HfO<sub>2</sub> with the monoclinic P21/c structure and 12.5% cationic substitution by Ce, lattice-matched to the polar phase's (001) plane under +2% biaxial strain, own minimum-energy orientation, cation disorder from a single Hf<sub>28</sub>Ce<sub>4</sub>O<sub>64</sub> SQS / r2SCAN+rVV10 / mean bond length around Ce 2.252 Å